Simulation summary

Task: estimate the r²SCAN with HSE06 band edges result for O vacancy in Bi2O2S (I4/mmm) (in the growth that favours it most) (remark: further charges may be stable; By its imaginary polar vibration the perfect crystal would distort at 0 K, and these numbers are for the undistorted form).
Answer: formation energy with the Fermi level at midgap -0.34 eV

Task: estimate the r²SCAN+rVV10 with HSE06 band edges result for Re_Mo in ordered W0.5Mo0.5S2 (P-6m2) (in the growth that favours it most).
Answer: formation energy with the Fermi level at midgap 0.79 eV

Task: estimate the r²SCAN with HSE06 band edges result for Na_i in NaErS2 (R-3m) (in the growth that favours it most).
Answer: formation energy with the Fermi level at midgap 0.11 eV

Q: What does r²SCAN with HSE06 band edges give for Bi on Si's site in diamond cubic Si (Fd-3m) (in the growth that favours it most) (remark: further charges may be stable)?
A: The formation energy with the Fermi level at midgap is 1.48 eV.

Q: What does r²SCAN with HSE06 band edges give for V_Ti in ordered Ba0.875Sr0.125TiO3 (I4mm) (site 8c at 0.25 0.25 0.88, in the growth that favours it most) (remark: By its imaginary polar vibration the perfect crystal would distort at 0 K, and these numbers are for the undistorted form)?
A: The formation energy with the Fermi level at midgap is 1.76 eV.

Q: What does r²SCAN with HSE06 band edges give for V_Zn in CaZn2As2 (P-3m1) (in the growth that favours it most)?
A: The formation energy with the Fermi level at midgap is 0.05 eV.

Task: estimate the r²SCAN+rVV10 with HSE06 band edges result for P_Te in zinc-blende cadmium(II) telluride (F-43m) (in the growth that favours it most).
Answer: formation energy with the Fermi level at midgap 0.51 eV

Task: estimate the r²SCAN with HSE06 band edges result for C_Sb in MgTa2Ir3Sb3 (Cc) (site 4a at 0.25 0.25 0.26, in the growth that favours it most).
Answer: formation energy with the Fermi level at midgap 5.36 eV